Computed values

lithium disilicate (Li2Si2O5) [Ccc2]; DFT-HSE06; electronic permittivity 2.37; refractive index 1.54; birefringence 0.012; reflectance below the gap 0.045; electronic polarisability 7.59 Å³ per formula unit [experimental value: refractive index = 1.547 (low-temperature form, at 589 nm, least principal value)]
IrSbS [Pca2_1]; DFT-r2SCAN; rms displacement along one axis at 0 K (Ir) 0.026 Å; rms displacement along one axis at 0 K (Sb) 0.030 Å; rms displacement along one axis at 0 K (S) 0.043 Å
NiV3O8 [C2]; DFT-HSE06; electronic permittivity 3.41; refractive index 1.85; birefringence 0.054; reflectance below the gap 0.088; electronic polarisability 24.6 Å³ per formula unit
GeSi [P-3m1], at 600 K; DFT-r2SCAN; frequency below which heat is carried (50%) 69 cm-1; frequency below which heat is carried (90%) 181 cm-1